First-principles data

1. 3C-silicon carbide, Gd replacing C (Gd_C), off-centre Gd configuration, q = +3, n_def = 1 × 10^20 cm^-3, phonon–electron scattering omitted: PBEsol (partly with r²SCAN force constants) + T-matrix and Boltzmann transport (remark: the same calculation in r2SCAN missed its lab check on dopants that give free carriers; the defect's scattering is probably a little low; from a small supercell, whose images affect the defect strongly) mean phonon relaxation rate due to defect scattering at 2 THz 17 ns⁻¹, mean phonon relaxation rate due to defect scattering at 3 THz 97 ns⁻¹, mean phonon relaxation rate due to defect scattering at 4 THz 280 ns⁻¹, mean phonon relaxation rate due to defect scattering at 6 THz 120 ns⁻¹, mean phonon relaxation rate due to defect scattering at 8 THz 200 ns⁻¹, mean phonon relaxation rate due to defect scattering at 12 THz 200 ns⁻¹